DFT results

DFT (r2SCAN) run on GaPt2Zr2P (space group #122) (remark: without LO-TO splitting) finished: ω_max(Γ) = 273 cm⁻¹
DFT (r2SCAN) run on Al3CuLa (space group #107), lattice parameters set to LaAuAl3 values finished: ⟨dNN⟩ = 2.655 Å, ⟨d⟩ from the Cu site to its 5 NNs = 2.513 Å
HSE03 run on TiAg3 (space group P63/mmc), -2% biaxial strain in the (0001) plane (remark: doubtful) finished: E_strain = 8.854 meV/atom, mean in-plane stress (negative in compression) = -4.237 GPa
GW (G₀W₀@r2SCAN) run on ZnMg2O3 (space group #187) finished: calculated lowest direct bandgap = 4.650 eV
DFT (r2SCAN) run on RbNa2SbSeS3 (space group Cm) finished: heat of formation = -1.01 eV/atom
DFT (r2SCAN) run on V2YDyO8 (space group #119) finished: atomic volume = 13.4 Å3/atom
DFT-PBEsol run on Ga2Al2PBi3 (space group #38) (remark: doubtful: two programs disagree under PBEsol; metallic, and in good metals electrons carry most of the heat; the lattice part leaves out scattering by electrons, so may be too high) finished: lattice thermal conductivity (κxx + κyy + κzz)/3 at 300 K = 4.642 W/m-K, Tr(κL)/3 at 300 K with zero isotopic mass variance = 4.659 W/m-K
r2SCAN+rVV10 run on Tl3SCl (space group #12) finished: length of lattice vector a = 12.26 Å, cell length b = 4.058 Å, unit-cell parameter c = 12.13 Å, ρ = 7.577 g/cm³, ⟨dNN⟩ = 2.959 Å, lattice angle β of the conventional cell = 98.42 °